DFT results

* Pb2LaNbO6 (C2/m): HSE lowest photon energy hν with α ≥ 10 μm⁻¹ 4.431 eV, reflectance (589 nm) 15.80 %, index of refraction at 589 nm 2.319, k at 589 nm 0.000, index of refraction at 193 nm 2.449, k at 193 nm 1.440
* SnAl2MgO6 (P-3m1, No. 164): HSE06+D3(BJ) lowest photon energy hν with α ≥ 10 μm⁻¹ 6.221 eV, reflectance (589 nm) 7.571 %, index of refraction at 589 nm 1.758, k at 589 nm 0.036, index of refraction at 193 nm 1.982, k at 193 nm 0.202
* cinnabar-type mercuric selenide (P3_221, No. 154): GW (G0W0@HSE06) lowest photon energy hν with α ≥ 10 μm⁻¹ 2.915 eV, reflectance (589 nm) 29.96 %, index of refraction at 589 nm 3.412, k at 589 nm 0.140, index of refraction at 193 nm 1.475, k at 193 nm 2.135; vs experimental value: HgSe (F-43m): refractive index 3.46 (at 589 nm)
* Te2O2SeS (Pm, No. 6), biaxially strained by +1% in the (001) plane: r²SCAN+D3(BJ) lowest photon energy hν with α ≥ 10 μm⁻¹ 2.419 eV, reflectance (589 nm) 34.15 %, index of refraction at 589 nm 3.805, k at 589 nm 0.164, index of refraction at 193 nm 1.101, k at 193 nm 1.735